First-principles data

RPBE ΔSCF on r2SCAN+rVV10 geometries run on clean Ta(110) surface, surface Ta atom (bonded to 10 Ta, and to F and S of the adsorbate; level with the adsorbate-free surface's top heavy atom; one of 2 alike) beside reacted SF6 (split into FS (on Ta) and 5 × F (on Ta)), θ = 0.81 nm⁻² (remark: its lab check passed, but had no case like this; other products may be lower) finished: Ta 4f7/2 BE (vs. E_F, one-point calibration to experiment) = 22.21 eV, Ta 4f7/2 binding energy shift relative to the substrate peak = 0.64 eV